First-principles data

Gd8Lu7IrO24 (P-1, no. 2); HSE (remark: the magnetic order is undecided); net magnetization: 0.0 Bohr magnetons per atom
SrBi2Te4 (R-3m, no. 166); HSE06+D3; net magnetization: 0.0 Bohr magnetons per atom
KSnO(AsO4) (Pna21); r²SCAN; net magnetization: 0.0 Bohr magnetons per atom
Ga2Al4O9 (P-3c1, no. 165); HSE; net magnetization: 0.0 Bohr magnetons per atom
Ru4ZnP2 (P4/mmm, no. 123); r²SCAN; net magnetization: 0.0 Bohr magnetons per atom
BaW2O6 (C2/m, no. 12); HSEsol; net magnetization: 0.0 Bohr magnetons per atom
W3Si4 (I4/mmm); r2SCAN+rVV10; net magnetization: 0.0 Bohr magnetons per atom
Ni2SiAs (Pbca, no. 61); r²SCAN; net magnetization: 0.0 Bohr magnetons per atom
Cu5Au4Al (P4/m); r²SCAN; net magnetization: 0.0 Bohr magnetons per atom
Ba2AgInO4 (P4/mmm, no. 123); r²SCAN; net magnetization: 0.0 Bohr magnetons per atom
Mg2Ag5Cd (P4/mmm, no. 123); r2SCAN+rVV10; net magnetization: 0.0 Bohr magnetons per atom
SrZnO2 (Pnma, no. 62); HSE; net magnetization: 0.0 Bohr magnetons per atom
Sc2WO6 (Pbcn, no. 60); r²SCAN; net magnetization: 0.0 Bohr magnetons per atom
B31 MnP; r²SCAN; net magnetization: 0.0 Bohr magnetons per atom [measured: saturation moment per atom 0.645 μB (0 K)]
PbSn3 (P-4m2); r2SCAN+rVV10; net magnetization: 0.0 Bohr magnetons per atom
U5O4S5 (I4/mmm, no. 139); GGA-PBEsol; net magnetization: 0.8 Bohr magnetons per atom
Ba7SrSn12O32 (Cm); r2SCANh; net magnetization: 0.0 Bohr magnetons per atom
Ag26HgF27 (Fm-3m); HSE; net magnetization: 0.0 Bohr magnetons per atom
Ni3AlO6 (R3, no. 146); r²SCAN (remark: the magnetic order is undecided); net magnetization: 0.3 Bohr magnetons per atom
TaSi (Immm, no. 71); r²SCAN; net magnetization: 0.0 Bohr magnetons per atom
Zr15IrSi16 (C2); r²SCAN; net magnetization: 0.0 Bohr magnetons per atom
Cd8Zn3ReTe12 (P1, no. 1); r2SCAN+rVV10; net magnetization: 0.0 Bohr magnetons per atom
AlMoO3 (P21/m, no. 11); r2SCAN+U; net magnetization: 0.0 Bohr magnetons per atom
GdB2O4(OH) (P21); r²SCAN; net magnetization: 0.0 Bohr magnetons per atom
CuAlSnSe4 (I-4, no. 82); r²SCAN; net magnetization: 0.0 Bohr magnetons per atom
Gd3BiO3 (C2/m, no. 12); r2SCAN+rVV10; net magnetization: 0.0 Bohr magnetons per atom
Sc5Si3 (P63/mcm, no. 193); r2SCAN+rVV10; net magnetization: 0.0 Bohr magnetons per atom
CuInI4 (I-4); r2SCAN+rVV10; net magnetization: 0.0 Bohr magnetons per atom
La5CuBi3 (P63/mcm, no. 193); r2SCAN+rVV10; net magnetization: 0.3 Bohr magnetons per atom
Pd4CuGaP (P4/mmm, no. 123); r²SCAN; net magnetization: 0.0 Bohr magnetons per atom
Li2Zn2TeO6 (C2/m); r²SCAN; net magnetization: 0.0 Bohr magnetons per atom
SrPd3P2 (C2/m, no. 12); r²SCAN; net magnetization: 0.0 Bohr magnetons per atom